| formula | symmetry | case | theory | remark | result |
|---|---|---|---|---|---|
| clean c-TaN(100) with a distorted structure | - | C atom (bonded to 3 H and N; one of 3 alike) of intact adsorbed NMe3, coverage 0.65 × 10¹⁴ cm⁻² | PBEsol ΔSCF on r2SCAN+rVV10 geometries | its lab check passed, but had no case like this; the thin slab distorts; the surface is metastable, as it has a lower form; the slab is probably too thin, so it may be 0.4 eV off; the hole is probably overscreened in this small cell | C 1s core-level binding energy relative to E_F (calibrated against one experimental peak) 286.62 eV |
| SiFI3 adsorbed on the Si-terminated HfSi(210) surface (b < c < a) | - | - | RPBE//rev-vdW-DF2 | the same calculation in rev-vdW-DF2 missed its lab check; an adsorbate has partly split; some starts fell apart, so it may be short-lived | adsorption energy E_ads (negative = bound) -1.34 eV; E_f (vs. HF(g), SiH4(g), HI(g), H2(g)) -4.15 eV |
| a 5-atom Mg cluster on α-cristobalite SiO2(101) with 4.9 F per nm² | - | lowest form found, unreacted with the surface | rev-vdW-DF2 | the same calculation in r2SCAN+rVV10 missed its lab check | island binding energy per atom with respect to well-separated adatoms (> 0 if bound) 0.21 eV; detachment energy of one atom to an isolated adatom 0.24 eV; E_f/atom, referenced to the bulk metal 1.03 eV; cohesive energy per atom of the adsorbed cluster, including its bonding to the surface, vs. free atoms (positive = bound) 0.34 eV; splitting energy into 3-atom + 2-atom adsorbed clusters 0.78 eV |
| reactant complex of the gas-phase ligand exchange Ir(CH2CHCHCH2)Cp + Al(CH3)3 → Ir(CH2CHCHCH2)(CH3) + Al(CH3)2Cp | - | calculated as a singlet | ωB97X-D3(BJ) | - | d(Al–C) for the bond formed by the reaction 2.99 angstrom; Al-C Mayer bond order (bond formed by the reaction) 0.03 |
| gaseous Se(OH)(OtBu) | - | name: (tert-butoxo)(hydroxo)selenium | CCSD(T)//ωB97X-D3(BJ) | not checked against measurements | vertical IE 8.59 eV; adiabatic ionisation potential (AIP) 8.15 eV; adiabatic EA 0.70 eV; vertical detachment energy (VDE) of the anion 2.65 eV |
| AlSb | F-43m | in tension along [111], other stresses relaxed | r²SCAN | - | E_strain at tensile strain ε = 15% 170.2 meV/atom; E_strain at tensile strain ε = 17.5% 218.8 meV/atom; E_strain at tensile strain ε = 20% 267.2 meV/atom |
| gas-phase abstraction by NH2 from the copper amidinate Cu(iPr-amd), yielding Cu(CH3CH(CH3)NC(CH3)NC(CH3)CH3) and NH3 | - | iPr-amd: N,N'-diisopropylacetamidinate | PBE0-D3(BJ)//ωB97X-D3(BJ) | the same calculation in ωB97M-V missed its lab check on transition metals' reaction enthalpies | enthalpy of reaction at 298 K -118.4 kJ mol⁻¹ |
| gas-phase dissociative electron attachment e⁻ + CrO2H(NMe2) → CrO2H + NMe2⁻ | - | - | r2SCAN-D4//ωB97X-D3(BJ) | not checked against measurements; the double hybrid and the other functionals disagree | 0 K thermochemical limit for the reaction 3.05 eV |
| the reaction SiH3N(CH3)2* → SiH2N(CH3)2* + H* on Si-terminated MnP-type RhSi(011) (axes b < a < c) precovered with 3.8 CH2CHCH2 per nm² | - | 1.58 nm² cell | harmonic transition-state theory on r2SCAN+rVV10//rev-vdW-DF2 | the same calculation in rev-vdW-DF2 missed its lab check on clean surfaces' barriers; the layer rearranges into a higher form than its reference, and a lower one may exist; an adsorbed state may be short-lived; it may split as it lands; the layer has a lower arrangement that the search missed; may be too fast, as any rise to the separated fragments isn't counted | log10 k_f(200 °C) in s⁻¹ 13.0; log10 k_f(300 °C) in s⁻¹ 13.0; log10 k_f(400 °C) in s⁻¹ 13.0 |
| MgZnO2 | Pmc21 | Mo substituting for Zn, ordered alloy | r²SCAN | - | shortest Mo–O separation, defect charge +4 1.80 angstrom; Δr(Mo) from the lattice site, q = +4 0.24 angstrom; shortest Mo–O separation, defect charge +3 1.80 angstrom; Δr(Mo) from the lattice site, q = +3 0.28 angstrom; shortest Mo–O separation, defect charge +2 1.93 angstrom; Δr(Mo) from the lattice site, q = +2 0.29 angstrom |
| short-circuited TiN(111)/Pca2_1-Hf0.5Zr0.5O2(001)/TiN(111) heterostructure with each electrode terminated by its Ti plane | - | 8 cation planes thick, ordered alloy, rock-salt TiN strained to fit the film, single domain, polarization counted from cubic fluorite, with Sn in place of all the outermost cations at its top interface, at the top electrode | PBEsol with a finer k-mesh on r2SCAN+rVV10 geometries | the same calculation in r2SCAN+rVV10 missed its lab check; an interface reacted; includes any change in the interface's bonding | change in electron Schottky barrier height on polarization reversal (P away from minus toward the electrode) 0.75 eV |
| diamond-cubic Ge | Fd-3m | Nb on Ge's site, in its lowest form at each charge | r²SCAN | - | isotropic elastic dipole in charge state -1 with the Fermi level at the VBM (positive for lattice expansion) 4.7 eV |
| a-InGaO (In:Ga = 1:5) | - | O atom (bonded to 3 Ga; 3.22 Å from the defect) at an O vacancy holding two H (charge 0; as two H on metals; the missing O was bonded to 3 Ga; nearest metals Ga at 1.9 Å, Ga at 2.0 Å, Ga at 2.1 Å, Ga at 3.7 Å and Ga at 3.9 Å) | r²SCAN | such values missed their lab check; a learned potential made the glass | ¹⁷O quadrupole coupling C_Q (eQV_zz/h) 6.83 MHz; asymmetry η_Q of the quadrupole coupling tensor 0.27 |
| the reaction Pt(MeCp)(CH3)3* + O* → Pt(cyclo[C(CH2)CHCHCHCH])(CH3)3* + OH* on Pt(111) | - | - | harmonic transition-state theory on r2SCAN+rVV10//rev-vdW-DF2 | the same calculation in rev-vdW-DF2 missed its lab check on barriers; an adsorbate's ring lies on the surface, and has nearly left its metal | log10 of the site-normalized backward rate constant in s⁻¹ at unit coverages, 300 °C -4.3 |
| the reaction RuO(CH2CHCHCH2)* → RuO* + CH2CHCHCH2* on Ru(10-15) | - | - | harmonic transition-state theory on RPBE//rev-vdW-DF2 | - | log10 of the site-normalized backward rate constant in s⁻¹ at unit coverages, 300 °C 5.3 |
| CuZn | Pm-3m | in tension along [111], other stresses relaxed | r²SCAN | - | E_strain at tensile strain ε = 1% 1.0 meV/atom; E_strain at tensile strain ε = 2.5% 5.8 meV/atom |